First-principles data

Within DFT-r2SCAN, the (210) surface of Mn6FeSnN2 (Fm-3m) is found to have a surface energy σ of 1.53 J m-2. Within r2SCAN+rVV10, the tetragonal Nb5S4(3 1 0) surface (I4/m) is found to have a surface energy σ of 1.36 J m-2. The (131) surface of Ag2S3 (Fdd2) was studied in r2SCAN+rVV10, where its surface energy σ equals 0.39 J m-2. the rhombohedral Bi3SbTe6(0001) surface (R3m) was studied in r2SCAN+D4, where its surface energy σ equals 0.13 J m-2. the orthorhombic GaTi2Ge3(1 1 3) surface (Amm2) was studied in DFT-r2SCAN, where its surface energy σ equals 1.34 J m-2. Within r2SCAN+rVV10, the orthorhombic Cd2HgSeS2(1 1 0) surface (Cmc21) is found to have a surface energy σ of 0.40 J m-2. the cubic Sn12Au4Ca(1 0 0) surface (Im-3) was studied in DFT-r2SCAN, where its surface energy σ equals 0.59 J m-2. the orthorhombic FeKF4(0 1 0) surface (Cmcm) was studied in r2SCAN+U, where its surface energy σ equals 0.30 J m-2.